Computed values

Calculations on the (10-11) surface of La2Pd6Sn [P-3m1] (3.9 Å film) with HSE06 yield a work function of 3.04 eV.
Calculations on a (10-10)-oriented film of Ca2MgRh3 (~10 Å thick, indexed on the ordered crystal's axes, outermost Ca replaced by Ba) with HISS yield a work function of 2.02 eV.